Calculated properties

Q: What does r2SCAN give for Sn-site Bi (site 1 of 2) in ordered Sn₀.₅Si₁.₅GeC (Pm) (1/4 substitution)?
A: The density of states N(E) averaged over approximately E_F ± 0.4 eV is 0.129 states/eV per atom.

Task: estimate the HSE06 result for Sc-site Nb in Sc₂ZnAl₃ (R3̄m) (1/8 substitution).
Answer: density of states N(E) averaged over approximately E_F ± 0.4 eV 0.491 states/eV per atom

Task: estimate the HSE06 result for Mg-site Sn in CaMgCu (P2₁/c) (1/8 substitution).
Answer: density of states N(E) averaged over approximately E_F ± 0.4 eV 0.437 states/eV per atom

Q: What does r2SCAN give for Nb-site Cd in A15 Nb₃Al (1/24 substitution)?
A: The density of states N(E) averaged over approximately E_F ± 0.4 eV is 0.964 states/eV per atom.

Task: estimate the HSEsol result for a neutral Pt vacancy defect (site 3 of 3) in Pt₅Ag₃ (Cmmm) (32-site supercell).
Answer: density of states N(E) averaged over approximately E_F ± 0.4 eV 0.561 states/eV per atom

Q: What does LDA give for Ta₂NbWS₈ (Pmm2)?
A: The density of states N(E) averaged over approximately E_F ± 0.4 eV is 0.554 states/eV per atom.

Task: estimate the PBEsol result for W substituting for Ti in TiNi2ZnAl4 (C2/m) (1 in 4).
Answer: density of states N(E) averaged over approximately E_F ± 0.4 eV 0.347 states/eV per atom

Task: estimate the r2SCAN result for O substituting for N (site 1 of 2) in ScZr5N6 (C2/m) (1 in 18).
Answer: density of states N(E) averaged over approximately E_F ± 0.4 eV 0.306 states/eV per atom